Calculated properties

reaction BC* → B* + C* on Al/Ni-terminated NiAl(110); r2SCAN+rVV10//rev-vdW-DF2 (remark: not checked against measurements); ΔE_rxn (species adsorbed separately) -0.11 eV
second transition state in the aqueous cleavage of the Si-H bond of Si-H on the dimer of a nine-atom cage cut from Si(100) and capped with H (a cluster model of silicon) by OH⁻, 3 further explicit waters, etchant at 1 mol/L, associative path; at this point: Si-H breaks; B3LYP-D4/C-PCM; d(Si–H) for the bond to the leaving group 2.253 Å; imaginary frequency (absolute value) 154 1/cm